DFT results

According to HSE06, TiSb3C8N8H20F24 [P1] has a calculated band gap of 2.90 eV. According to G0W0 with spin-orbit coupling, ZnAl₂Se₂S₂ [C2] has a calculated band gap of 4.20 eV.